Compound  Symmetry  Case  Functional  Remark  Result
B2 TaRu  Pm-3m  -  DFT-LDA  doubtful  mean carrier speed at the Fermi energy 3.256 10⁵ m/s
Ag2Pb  P6/mmm  -  MACE-MPA-0 (machine-learned potential)  -  heat of formation 0.11 eV/atom
MnNi  Amm2, No. 38  -  DFT (PBEsol)  -  electronic density of states near the Fermi level (within about 0.4 eV) 1.271 states/eV per atom; maximum spin magnetic moment on a single atom 1.940 μB
GeO₄Zr  Pc, No. 7  at the lattice parameters of HfZrO₄  RPBE  -  theoretical band gap 2.79 eV